Relaxed structures from a DFT study of the gas-phase abstraction Si(CH3)4 + O → Si(CH2)(CH3)3 + OH

They can include metastable forms and fragments. Learned potentials proposed many of the starting structures.

The reactants' complex (4 C, 12 H, 1 O and 1 Si atoms, triplet), relaxed in ωB97X-D3(BJ):
18
pbc="F F F"
C -1.669 -0.137 -0.691
H -2.257 0.792 -0.609
H -2.271 -0.956 -0.265
H -1.529 -0.349 -1.763
Si -0.026 0.026 0.2
C 0.963 1.426 -0.563
H 0.425 2.384 -0.472
H 1.939 1.54 -0.064
H 1.152 1.253 -1.635
C 0.932 -1.578 0.052
H 1.125 -1.829 -1.004
H 0.374 -2.415 0.501
H 1.905 -1.508 0.566
C -0.338 0.405 2.009
H 0.609 0.51 2.562
H -0.903 1.344 2.127
H -0.919 -0.4 2.488
O 0.488 -0.509 -3.44
